First-principles data

Calculations on the aqueous oxidation of the Si-Si bond of Si(OH)F-Si on an edge of a ten-atom cage cut from silicon and capped with H, as on a (100) face (a cluster model of silicon) by H2O2 (3 further explicit waters, etchant at 1 mol/L, multistep oxidation) with ωB97M-V/SMD//B3LYP-D4 (remark: this method missed its lab check) yield an electronic energy of the reactant complex relative to the separated reactants of -37.4 kJ/mol, an electronic energy of the first transition state relative to the separated reactants (Si-O forms and H transfer) of -17.2 kJ/mol, an electronic energy of the intermediate relative to the separated reactants (adduct) of -21.7 kJ/mol, an electronic energy of the second transition state relative to the separated reactants (Si-O forms, Si-Si breaks, O-O breaks and H transfer) of 4.5 kJ/mol and an electronic energy of the product complex relative to the separated reactants of -565.7 kJ/mol.
Calculations on the aqueous cleavage of the Si-Si bond of SiH3-SiH3 (a cluster model of silicon) by water (helped by HF) (reactants plus 3 explicit H2O, etchant conc. 1 M, direct non-adduct route) with ωB97M-V/SMD//B3LYP-D4 (remark: this method missed its lab check) yield an electronic energy of the reactant complex relative to the separated reactants of -16.7 kJ/mol, an electronic energy of the transition state relative to the separated reactants (Si-O forms, Si-Si breaks and 5 H transfers) of 99.6 kJ/mol and an electronic energy of the product complex relative to the separated reactants of -89.6 kJ/mol.